DFT results

α-Al2O3 [R-3c], Na on Al's site, charge -1, spin 1/2, about C1 symmetry, nucleus: Al with 6 O at 1.84 to 2.01 Å, 1.87 Å from the atom with the most spin
functional: DD-PBE0 on HSE06 geometries
²⁷Al quadrupolar coupling constant: -2.14 MHz
Voronoi atomic spin population ρ: -0.004 electrons

3C-SiC, H_{i}–B_{C} complex, 3C polytype, charge +1, spin 1/2, about C2v symmetry, nucleus: Si with 3 C at 1.87 to 1.88 Å and 1 B at 2.01 Å, 2.01 Å from the atom with the most spin, mean of 2 alike
functional: PBEsol on HSE06 geometries
remark: probably depends on the cell's size
Voronoi atomic spin population ρ: 0.033 electrons

Al at the Σ11 (113)[1-10] symmetric tilt grain boundary in fcc Au, substituting for Au 1.4 Å from the boundary plane, one solute atom per 0.71 nm²
functional: r²SCAN
remark: this method missed its lab check
E_seg relative to a substitutional site in bulk Au (negative if bound): -0.12 eV

reaction Si3H8* + F* → SiH3SiH2SiH2* + HF* on Si-terminated IrSi(011) (axes b < a < c) precovered with 5.1 F per nm², slab cell with a surface area of 1.57 nm²
functional: harmonic transition-state theory on optB88-vdW//rev-vdW-DF2
remark: the same calculation in rev-vdW-DF2 missed its lab check on clean surfaces' barriers; the barrier may be too high, as the path starts above the reactants' lowest state; the layer rearranges into a higher form than its reference, and a lower one may exist; only an estimate, as no saddle converged; further bonds break past the saddle
log10 of the reverse rate constant in s⁻¹ at 300 °C, per site at unit coverages: -7.0

amorphous In-Zn oxide (In:Zn = 5:1), In atom (bonded to 4 O and 1 H; to 5 O without the defect; 2.17 Å from the defect) at interstitial H (charge -1; as H on metal; nearest metals Zn at 1.7 Å, In at 2.2 Å, In at 2.4 Å, Zn at 3.1 Å and In at 3.1 Å)
functional: r²SCAN
remark: such values missed their lab check, which had only other elements; a learned potential made the glass; usually not the lowest form at this charge; includes a lasting rearrangement of the glass
¹¹⁵In quadrupolar coupling constant C_Q: 191 MHz
asymmetry parameter η of the electric field gradient tensor: 0.64

bare GaN(10-10), ordered monolayer of the sulfonic acid C6H6O3S (R-SO3H → RSO3* + H*, R = phenyl, H* on a surface anion), 4.06 molecules per nm², 2 per cell
functional: BEEF-vdW on rev-vdW-DF2 geometries
remark: not checked against measurements
reaction energy per molecule relative to the uncoated surface and gas-phase molecules (negative = favorable): -3.41 eV

amorphous In-Zn mixed oxide with a molar In-to-Zn ratio of 1:1, O atom (bonded to 3 In; 3.55 Å from the defect) at an O vacancy (charge +2; the missing O was bonded to 4 In; nearest metals In at 2.2 Å, In at 2.3 Å, In at 2.4 Å, In at 2.8 Å and Zn at 3.2 Å)
functional: r²SCAN
remark: not checked against measurements; a learned potential made the glass; without the cell's charged background, about 0.2 eV higher per unit of positive charge; with the core hole its sign may differ
initial-state O 1s core-level binding energy shift relative to the O average in the defect-free film: -0.50 eV
defect-induced initial-state shift in the O 1s binding energy of the same atom: -0.32 eV

hydroxylated monoclinic HfO2(-111), with 2.3 terminal OH and 2.3 bridging OH per nm², band of the symmetric Si-Cl stretch of Cl bonded to Si (mixed with the Hf-O stretch of O bonded to three Hf and Si; skeletal bend at Si bonded to two Cl, two O and Si; the lower in wavenumber of 2 such; one mode per cell) at the reacting site after the step O-H* + Si2Cl6 → O-Si(SiCl3)Cl2* + HCl (SiCl3 = trichlorosilyl), 1.3 nm² cell
functional: r²SCAN+rVV10
remark: the product may have lower forms
⟨d⟩ of the stretching bonds: 2.052 angstrom
Cartesian force constant of the bonded pair projected onto the bond axis: 14.4 eV/Å²
band composition (share of the assigned motion): 29 %

the reaction cyclo[CH2CH2CHCHCH2CHCHCH]* → cyclo[CCH2CH2CHCHCHCH2CH]* + H* on Ir(100)
functional: harmonic transition-state theory on optB88-vdW//rev-vdW-DF2
remark: the same calculation in rev-vdW-DF2 missed its lab check on barriers
log10(kf/s⁻¹) at 200 °C: 7.5
log10(kf/s⁻¹) at 300 °C: 8.5
log10(kf/s⁻¹) at 400 °C: 9.2
log10 of the reverse rate constant in s⁻¹ at 300 °C, per site at unit coverages: 6.4

amorphous GeO2, one HF molecule, at one cell's bottleneck, centred 1.33 Å from the nearest atom of the undisturbed glass, closest contact H to O 1.31 Å
functional: transition-state theory on r²SCAN+rVV10
remark: not checked against measurements; a learned potential made the glass; may hold only below about 10^1 Pa; the gas reacts beyond the saddle; one of the path's saddles is unconfirmed, so the barrier may be too low; uncertain by an order of magnitude or more; a real film may be far more permeable
log10 permeability coefficient (mol m⁻¹ s⁻¹ Pa⁻¹) for that cell at 25 °C, dilute gas: -17.9

amorphous Ga-Zn mixed oxide with a molar Ga-to-Zn ratio of 1:1, O atom (bonded to 4 Zn; 2.71 Å from the defect) at interstitial H (charge -1; as H on metal; nearest metals Zn at 1.7 Å, Ga at 1.8 Å, Zn at 3.1 Å, Zn at 3.2 Å and Ga at 3.2 Å)
functional: r²SCAN
remark: such values missed their lab check; a learned potential made the glass; usually not the lowest form at this charge
¹⁷O NMR quadrupolar coupling parameter C_Q: 0.54 MHz
asymmetry parameter η of the electric field gradient tensor: 0.85

bare W(110) surface, one impact of a neutral 35 eV Ar atom, incidence angle 0° from the normal, aiming point displaced 0.1 Å from the centre of the widest gap between the outermost atoms, closest approach of the incident line 1.57 Å to one topmost W and 1.73 Å to another, substrate temperature 0 K, at the moment of largest force on the projectile
functional: RPBE on r²SCAN geometries
remark: not checked against measurements; one trajectory, not a mean
potential energy relative to the slab at rest and the projectile at infinity: 17.09 eV

α-In2Se3-type Ga2SeTe2 QL, atomic order Te-Ga-Se-Ga-Te (bottom first), in a form with sixfold metals and the middle anion centred (AbCaB), on its own relaxed lattice
functional: r²SCAN
remark: not checked against measurements; the gap closes away from the polar form, so it's sensitive to the k-mesh; the polar form is unstable
energy relative to the polar phase: 673.56 meV per 5-atom cell

a regular Si-Si bond with added H and F near the interface of SiO2 on Si(001) (model 3), 1.6 Å into the Si from interface 1
functional: HSE
remark: one site in one model; the defect moves or rebonds away from this site; its depth differs with its charge; this method missed its lab check
a_iso (29Si, atom with the most spin, q = +1): -250.4 MHz

CoTi [Pm-3m], C migration by the interstitial mechanism, under 1 bar each of CH4 and H2, as if the solution stayed dilute and no compound formed
functional: PBEsol + harmonic transition-state theory on rescaled r²SCAN geometries and vibrations
remark: not checked against measurements; run without spin, though r2SCAN and PBEsol would make the crystal ferromagnetic; the whole cell distorts at a saddle, so it may depend much on the cell's size; reaching this path from the most stable site may cost more; beyond the dilute limit, so only a formal value
log₁₀[Φ/(atoms m⁻¹ s⁻¹)] at 100 °C: 4.4
log₁₀[Φ/(atoms m⁻¹ s⁻¹)] at 400 °C: 15.3
log₁₀[Φ/(atoms m⁻¹ s⁻¹)] at 800 °C: 20.6

Zn at the Σ7 (111) twist grain boundary in fcc Cu, substituting for Cu, 2.58 solute atoms per nm²
functional: r²SCAN + Landauer transport
remark: this method missed its lab check on pure metals' clean boundaries; the solute changed the boundary's structure; may not be converged
added area-specific resistance vs. the undoped boundary: 0 fΩ m²
resistance–area product (RA): 0.104 fΩ m²
mean reflection coefficient for electrons: 10.4 %
G/A (Landauer): 1.000 ×10¹⁵ S/m²

reaction Rh(Cp)* → Rh(cyclo[CCHCHCHCH])* + H* on Al/Rh-terminated RhAl(110) precovered with 4.9 AlCl per nm², slab cell with a surface area of 1.01 nm²
functional: optB88-vdW//rev-vdW-DF2
remark: the same calculation in rev-vdW-DF2 missed its lab check on clean surfaces' barriers; an adsorbed state may be short-lived
activation energy from the adsorbed reactant: 1.63 eV
Ea,rev (from separately adsorbed products): 0.61 eV

α-cristobalite SiO2(101) with 4.9 × 10¹⁴ F atoms per cm², ligand transfer F* + SnCl2 → Cl* + SnFCl, which hands Cl to a top Si atom (originally bonded to 3 O and 1 F), 1.63 nm² slab cell
functional: transition-state theory on HSE06-D3(BJ)//r²SCAN+rVV10
remark: r2SCAN+rVV10 missed its lab check on barriers; a lower path may exist
log10 r (r in s⁻¹ per free site) from the gas phase at 1 Torr, 150 °C: -8.2
log10 r (r in s⁻¹ per free site) from the gas phase at 1 Torr, 250 °C: -6.4
log10 r (r in s⁻¹ per free site) from the gas phase at 1 Torr, 350 °C: -5.2
log10 k (k in s⁻¹) at 150 °C, starting from the adsorbed state: -2.9
log10 k (k in s⁻¹) at 250 °C, starting from the adsorbed state: -0.1
log10 k (k in s⁻¹) at 350 °C, starting from the adsorbed state: 1.9

Ru(0001), with a quarter layer of O in hcp hollows (2×2), band of the C-H stretch of CH3 bonded to C (the higher in wavenumber of 2 such; one mode per cell) at the reacting site after the step ZnEt2 → ZnEt* + Et*, 1.0 nm² cell
functional: GGA-PBEsol
remark: such values missed their lab check in r2SCAN+rVV10; the product may have lower forms
band position (harmonic approximation): 2936 cm⁻¹

Mo2C [Pbcn], Rh_{Mo} center, element-rich limits at μi = μi(pure element) or where a vacancy formation energy reaches zero, other compounds neglected
functional: optB86b-vdW on r²SCAN geometries
remark: not checked against measurements
Rh impurity formation energy in the Mo-rich limit, referenced to bulk Rh: 0.96 eV
Rh impurity formation energy in the C-rich limit, referenced to bulk Rh: 0.68 eV

initially clean Mo(110) with 1.2 S atoms added per nm², recoil ejection of MoS from the surface, outward normal recoil on the MoS moiety as a whole, bridging ligands shared with neighbours included, surface coordination 10 Mo-Mo/3 S-Mo, Mo 1.66 Å down from the highest atom, 0.84 nm² surface cell, 0 K, 10.77 eV, one trajectory
functional: r²SCAN molecular dynamics
ΔE_pot(t = 173.78 fs): 8.02 eV
ΔE_pot(t = 178.03 fs): 8.22 eV
ΔE_pot(t = 233.24 fs): 9.06 eV

zinc-blende InP [F-43m], O on P's site next to a vacancy of In, charge -1, spin 1/2, about Cs symmetry, nucleus: P with 4 In at 2.56 to 2.58 Å, 4.06 Å from the atom with the most spin, mean of 2 alike
functional: r²SCAN on HSE06 geometries
Voronoi atomic spin population ρ: 0.044 electrons

Pt(CH3)2(CO) + HBr → PtH(CH3)2Br(CO) (gas phase, oxidative addition)
functional: r²SCAN-D4//ωB97X-D3(BJ)
remark: the same calculation in ωB97M-V missed its lab check on activation energies; part of the path wasn't followed, so the barrier may be higher
singlet TS enthalpy at 298 K with respect to the isolated reactants: -49.7 kJ mol⁻¹

N_O with added F near the a-SiO2/a-InGaZnO4 interface, in the amorphous InGaZnO4, 3.0 Å away from interface 1
functional: HSE
remark: one site in one model; includes a wider rearrangement of the stack; its depth differs with its charge; not checked against measurements
detachment energy of fluorine as a free atom, with the charge state staying at +1: 3.19 eV